Within DFT-r2SCAN, a single H₂O (molecular or dissociated into 2 OH) in a-GaZnO (Ga:Zn = 1:2) (mean over sites beside voids) (remark: a learned potential made the glass; not checked against measurements, and a related check on crystals missed) is found to have an energy as two hydroxyls less that as the whole molecule of -0.42 eV.
one added water molecule (whole or as two hydroxyls) in amorphous Ga2O3 (mean over sites beside voids) was studied in DFT-r2SCAN (remark: a learned potential made the glass; not checked against measurements, and a related check on crystals missed), where its energy as two hydroxyls less that as the whole molecule equals -0.42 eV.